Calculated properties

Calculations on triclinic Sn$_{2}$CaS$_{5}$ (110) (No. 2) (d$_{slab}$ = 7.7 Å) with vdW-DF yield an ionisation energy of 6.25 eV. Calculations on orthorhombic ordered AgGe$_{0.5}$Si$_{0.5}$S$_{2}$ (010) (No. 31) (d$_{slab}$ = 12.8 Å) with DFT (LDA) yield an ionisation energy of 5.69 eV. With HISS, we obtain for a 2D sheet of ordered W$_{0.5}$Mo$_{0.5}$S$_{1.5}$Se$_{0.5}$ (remark: doubtful) an ionisation energy of 6.49 eV. With DFT-PBEsol, we obtain for tetragonal Zn$_{2}$MgS$_{3}$ (100) (No. 119) (d$_{slab}$ = 7.7 Å) an ionisation energy of 6.22 eV. Calculations on a 2D sheet of Sn$_{4}$TiSe$_{10}$ with DFT-HSE06 yield an ionisation energy of 6.30 eV. Calculations on monoclinic Cd$_{2}$Cs$_{2}$SPo$_{2}$ (010) (No. 12) (d$_{slab}$ = 7.1 Å) with BLYP yield an ionisation energy of 3.75 eV. With DFT-r2SCAN, we obtain for rhombohedral ordered Ba$_{2}$Si$_{0.5}$Ge$_{0.5}$ (11-20) (No. 166) (d$_{slab}$ = 11.1 Å) an ionisation energy of 2.35 eV. Calculations on a 2D sheet of rhombohedral SrS$_{2}$O$_{6}$ (No. 146) (thickness of 3 layers) with N12-SX yield an ionisation energy of 9.12 eV. With r2SCAN+D4, we obtain for a 2D sheet of rhombohedral Ca$_{2}$SCl$_{2}$ (No. 166) (thickness of 2 layers) an ionisation energy of 7.37 eV. Calculations on a 2D sheet of monoclinic BiTe$_{2}$ (No. 12) (1 monolayer) with HISS yield an ionisation energy of 5.51 eV. With DFT-r2SCAN, we obtain for orthorhombic ordered In$_{0.2}$Ga$_{0.2}$Al$_{0.6}$Sb (010) (No. 44) (d$_{slab}$ = 8.8 Å) an ionisation energy of 4.93 eV. With r2SCAN+D3(BJ), we obtain for tetragonal MgRbSb (100) (No. 129) (d$_{slab}$ = 7.3 Å) an ionisation energy of 3.59 eV.